Computed values

Crystal; Space group; System; Functional; Elastic strain energy [meV atom⁻¹]; σ_shear [GPa]
Mn2B; Fddd; +1.2% shear strain between [001] and [100]; PET-MAD-S 1.6 (machine-learned potential); 0.648; 2.034